Simulation summary

Task: estimate the HSE06@PBE result for Ga3PAs2(010) surface [Imm2] (film thickness 11.8 Å).
Answer: theoretical Eg 1.58 eV